- NTaZr in P4/nmm: r²SCAN, Reuss's bound at 300 K Reuss bulk modulus at 300 K by r2SCAN 217.0 GPa
- Sb10Se3 in R-3m: HSE06+D3 computed band gap 0.0 eV
- As2Ni2O8Sr in R-3, neutral missing oxygen atom (v_O), O-rich: r²SCAN+U formation energy 2.2 eV
- KNaNbO5Pr in P4/nmm: HSE06 hybrid DFT (remark: 4f levels left out) computed band gap 4.8 eV